Computed values

Within mTASK, trigonal LaHfBiO6 in P312 (remark: doubtful: the run may have ended in a false, metastable or unconverged electronic or spin state) is found to have a direction-averaged hole mass mh (harmonic mean) of 2.121 m_0.